DFT-PBEsol run on LiAgTe (F-43m), (110) surface, 4.6 Å film finished: ionization potential = 4.38 eV
PBE+D3(BJ) run on NaZnP (100) (#129), 12.0 Å thick (remark: doubtful: it includes the strain energy of another functional's geometry) finished: specific surface energy = 0.81 J/m²
DFT-PBEsol run on Ru₂PtNi (112̄0) (#156), 6.7 Å thick finished: mean nearest-neighbour distance = 2.486 Å, geometric slab thickness excluding atomic radii = 5.336 Å, smallest interatomic separation = 2.377 Å
PBEsol+D3(BJ) run on InGaAlAs3 (P63mc), (10-10) surface, 10.6 Å film (remark: doubtful: it includes the strain energy of another functional's geometry) finished: specific surface energy = 0.80 J/m²